Calculated properties

According to DFT-PBEsol, Hf₃Zr₃TiN₇ (I4mm) has an electronic density of states near the Fermi level (within about 0.4 eV) of 0.336 states/eV per atom.
According to r2SCAN+rVV10, an atomically thin sheet of InGa₂Te₃ (Cm) (1-layer) has an IP of 5.26 eV.
At the r2SCAN+SOC level, Nb replacing Ta in TaVW₄Mo₂ (P4̄m2) (1 out of 4) shows an energy of substitution of 0.16 eV.
According to DFT-HSE06, neutral interstitial O in Sc₃PTe (P1̄) (periodic cell with 30 atoms) has an electronic density of states near the Fermi level (within about 0.4 eV) of 0.537 states/eV per atom.
At the DFT-r2SCAN level, the (110) surface of HfV2O6 (C2/m) (12.9 Å film) shows an IP of 5.33 eV.
At the DFT-r2SCAN level, Ir₄Rh₅ (I4/mmm) shows an electronic density of states near the Fermi level (within about 0.2 eV) of 0.997 states/eV per atom.
According to DFT-HSE06, P replacing Sb (site 1 of 2) in FrRbSb₃ (Fmmm) (1 out of 18) has an energy of substitution of 0.16 eV.
At the PET-MAD-S 1.6 (machine-learned potential) level, ScAl2Si (I-4m2) shows an atomic volume of 16.5 Å³ per atom.
According to DFT-HSE06, Hf₂FeCu(110) surface (P4/mmm) (4.4 Å thick film) (remark: doubtful: it includes the strain energy of another functional's geometry) has an E_surf of 1.77 J/m^2.
According to MACE-MPA-0 (machine-learned potential), VInGa₃ (R3̄m) has an atomic volume of 20.6 Å³ per atom.
According to r2SCAN+SOC, As replacing Ge in Ru₄GeSi₃ (P4/mmm) (1 out of 4) has an energy of substitution of 0.75 eV.
According to DFT-r2SCAN, Ni replacing Si in Sc₃Si₂ (P4/mbm) (1 out of 12) has an a-axis lattice constant of 7.008 Å, a cell length c of 3.920 Å, an average distance from the dopant atom to the nearest neighboring atom of 2.347 Å and a relative change in volume per atom of -0.696 %.
According to DFT-r2SCAN, As replacing N (site 2 of 3) in ScIn₅N₆ (P31m) (1 out of 18) has an energy of substitution of 1.40 eV.
According to HSE06+D3, an atomically thin sheet of Mg₂Ga₂S₅ (P3̄m1) (1-layer) has a calculated smallest valence-to-conduction band gap at the same k-point of 2.569 eV and a hole effective mass (harmonic mean over directions) of 0.579 m_0.
According to DFT (LDA), the (100) surface of La3SnSb2 (Immm) (9.0 Å film) has an electronic density of states near the Fermi level (within about 0.2 eV) of 0.527 states/eV per atom.
At the DFT-r2SCAN level, Zr replacing vanadium in TiV₂Pt₉ (P4/mmm) (1 out of 8) shows an electronic density of states near the Fermi level (within about 0.4 eV) of 0.660 states/eV per atom, a spin polarisation of the electronic states near the Fermi level of 47.70 %, a net magnetic moment of the simulation cell (spin only) of 10.74 Bohr magnetons and a highest spin moment of any atom of 1.870 Bohr magnetons.